{"formula": "silver monoiodide", "sg": "P6₃mc, #186", "xc": "r2SCAN+rVV10", "mean phonon frequency (Ag) [cm-1]": 70, "mean phonon frequency (I) [cm-1]": 82}